DFT results

Compound & Symmetry & Functional & Result \\
\hline
Tl3InP2As2 & C2, No. 5 & DFT-PBEsol & GH 24.58 GPa; Young's modulus (Voigt–Reuss–Hill average) 63.76 GPa; VRH Poisson's ratio 0.297; longitudinal wave velocity of the polycrystalline aggregate 3.506 km s⁻¹; vt (polycrystal) 1.884 km s⁻¹; Debye temperature from elastic constants 205.8 K \\
WMo2Mn & Imm2 & DFT-HSE06 & calculated energy gap 0.00 eV \\
Nb3Ru6Mn2Fe & Immm & DFT-r2SCAN & spin polarization near the Fermi level 52.13 %; maximum zone-centre phonon frequency ω_max of the modelled cell 257.2 1/cm; highest spin moment of any atom 3.896 μ_B; mixing energy relative to NbRu2Fe and NbRu2Mn in the Fm-3m structure 0.692 meV atom⁻¹ \\
FePd2Cu & P4/mmm, No. 123 & DFT-r2SCAN & average volume per atom 13.5 Å³ per atom \\